[SevenNet-0 (machine-learned potential)] metallic rhodium, (110) biaxial strain, ε = -1%: strain energy Es = 2.954 meV/atom, average in-plane stress (σxx + σyy)/2 (tensile > 0) = -3.337 GPa
[PBEsol] Al3BN6Sc2 in No. 146: cell volume per atom = 10.6 Å³/atom
[HSE06+D3(BJ)] C14H10N4S4 in No. 12, under uniaxial strain of -3.6% in the [001] direction: calculated energy band gap = 0.00 eV
[MS1] niobium vanadium oxide NbVO5 in No. 129: cell volume per atom = 13.8 Å³/atom
[PBEsol] GeNa6O8S in No. 141: average electron effective mass = 0.50 mₑ
[SOGGA] cerium manganese boride CeMn3B2 in No. 191: N(E) within ~0.2 eV of EF = 1.031 states/eV per atom, degree of spin polarisation around EF = -58.10 %, highest spin moment of any atom = 1.442 Bohr magnetons
[SCAN] 3R-tantalum(IV) sulfide: calculated energy band gap = 0.00 eV
[vdW-DF-C09] lead scandium tantalate in No. 123 (remark: doubtful): average electron effective mass = 0.44 mₑ
[HSE06] lead magnesium selenide PbMgSe2 in No. 59, under +4.5% shear between [010] and [100]: calculated lowest direct bandgap = 1.917 eV
[HSE06+BSE] cuprous chromite in No. 194, ↑↑↓↓: binding energy of the first direct exciton = 1.102 eV
[optB88-vdW] MgLaYAl intermetallic in No. 215: E_form = -0.28 eV per atom
[PET-MAD-S 1.6 (machine-learned potential)] Pd4Ag5 intermetallic in No. 71, (100) biaxial strain, ε = -1.5%: strain energy Es = 4.064 meV/atom, average in-plane stress (σxx + σyy)/2 (tensile > 0) = -2.651 GPa
[BEEF-vdW] palladium ruthenium fluoride PdRuF6 in No. 147: calculated energy band gap = 0.00 eV
[HSE06] LaRu12 intermetallic in No. 139: N(E) within ~0.4 eV of EF = 0.924 states/eV per atom
[LAK] TaRh2 intermetallic in No. 71: N(E) within ~0.2 eV of EF = 0.905 states/eV per atom, mean carrier speed at the Fermi energy = 3.413 10⁵ m/s
[optB88-vdW] wurtzite cadmium selenide, under uniaxial strain of -2.4% in the [1-100] direction: average electron effective mass = 0.05 mₑ [observed: unstrained CdSe (P63mc): electron mass = 0.13 m_e (at Γ)]